## BaMnNbO5 (P-1)
r2SCAN+U results
calculated density: 5.96 g/cm3

## WMoO2Cl4 (C2/m)
r2SCAN+U+rVV10 results
calculated density: 4.68 g/cm3
decomposition energy ΔEd (compound minus competing phases): 74 meV/atom

## monoclinic Mg2Ga2O3 (Pm, #6)
DFT (r2SCAN) results
calculated density: 4.92 g/cm3
decomposition energy ΔEd (compound minus competing phases): 64 meV/atom
cohesive energy (E_coh): 4.67 eV atom⁻¹
density of states at the Fermi level: 0.06 per eV per atom

## SrSb2Te4 (C2/m)
DFT (r2SCAN) results
calculated density: 5.32 g/cm3
decomposition energy ΔEd (compound minus competing phases): 52 meV/atom
cohesive energy (E_coh): 2.90 eV atom⁻¹

## Pd15P2 (R-3)
DFT (r2SCAN) results
calculated density: 10.83 g/cm3
decomposition energy ΔEd (compound minus competing phases): 3 meV/atom
cohesive energy (E_coh): 4.29 eV atom⁻¹
density of states at the Fermi level: 0.35 per eV per atom

## AuSnF3 (P-1)
r2SCAN+rVV10 results
calculated density: 8.32 g/cm3
decomposition energy ΔEd (compound minus competing phases): 74 meV/atom
cohesive energy (E_coh): 4.03 eV atom⁻¹
density of states at the Fermi level: 0.09 per eV per atom

## Sr3BiN (Pm-3m)
DFT (r2SCAN) results
calculated density: 5.64 g/cm3
decomposition energy ΔEd (compound minus competing phases): -165 meV/atom

## tetragonal Mn2VO4 (I41/amd, #141)
r2SCAN+U results
calculated density: 4.72 g/cm3

## monoclinic AlSn2Se5F (C2/m, #12)
r2SCAN+rVV10 results
calculated density: 5.09 g/cm3
decomposition energy ΔEd (compound minus competing phases): 29 meV/atom
cohesive energy (E_coh): 3.82 eV atom⁻¹
density of states at the Fermi level: 0.05 per eV per atom

## triclinic Na4MoSe5 (P-1, #2)
DFT (r2SCAN) results
calculated density: 3.32 g/cm3
decomposition energy ΔEd (compound minus competing phases): 114 meV/atom
cohesive energy (E_coh): 3.15 eV atom⁻¹
density of states at the Fermi level: 0.19 per eV per atom

## triclinic Ba2V2Se5 (P-1, #2)
DFT (r2SCAN) results
calculated density: 4.81 g/cm3
decomposition energy ΔEd (compound minus competing phases): 122 meV/atom
cohesive energy (E_coh): 4.39 eV atom⁻¹

## Sr3Sc3Sb4 (Cm)
DFT (r2SCAN) results
calculated density: 4.62 g/cm3
decomposition energy ΔEd (compound minus competing phases): 110 meV/atom
cohesive energy (E_coh): 3.79 eV atom⁻¹
density of states at the Fermi level: 0.44 per eV per atom

## orthorhombic ScGaSb2 (Pmm2, #25)
r2SCAN+rVV10 results
calculated density: 5.52 g/cm3
decomposition energy ΔEd (compound minus competing phases): 214 meV/atom
cohesive energy (E_coh): 3.66 eV atom⁻¹
density of states at the Fermi level: 0.33 per eV per atom

## orthorhombic AuGaSiO5 (Aem2, #39)
DFT (r2SCAN) results
calculated density: 5.15 g/cm3
decomposition energy ΔEd (compound minus competing phases): 82 meV/atom
cohesive energy (E_coh): 4.89 eV atom⁻¹

## monoclinic Mg4(BH4)(BO3)2F (C2/c, #15)
r2SCAN+rVV10 results
calculated density: 1.70 g/cm3
decomposition energy ΔEd (compound minus competing phases): 75 meV/atom
cohesive energy (E_coh): 5.09 eV atom⁻¹

## P2O5 (I-4)
DFT (r2SCAN) results
calculated density: 2.50 g/cm3
decomposition energy ΔEd (compound minus competing phases): 51 meV/atom
cohesive energy (E_coh): 5.04 eV atom⁻¹
lab value: P4O10 (phase not stated): density 2300 kg/m³ (298 K), cohesive energy 6734.3 kJ/mol (enthalpy of atomisation at 298.15 K)